thortveitite (Sc2Si2O7) (C2/m) | DFT-HSE06 | calculated Eg^dir: 6.564 eV
Ta2Zr2GeSi (P4mm) | DFT (LDA) (remark: doubtful: it includes the strain energy of another functional's geometry) | formation enthalpy: -0.33 eV/atom
MgZnSeTe (R3m) | DFT-r2SCAN (remark: doubtful) | lattice thermal conductivity parallel to c (300 K): 11.15 W m-1 K-1
Ti3VC2As2 (P3m1) | DFT-PBEsol (remark: without LO-TO splitting) | highest optical phonon frequency at Γ: 637 cm⁻¹